Computed values

We ran PBEsol+SOC on tetragonal In1 Ni2 Pu2 (P4/mbm) (remark: not the ground state) and found that its magnetization M is 1.8 μB/atom.